DFT results

r²SCAN predicts that Al2BC [R-3m, no. 166] has a theoretical band gap of 0.0 eV.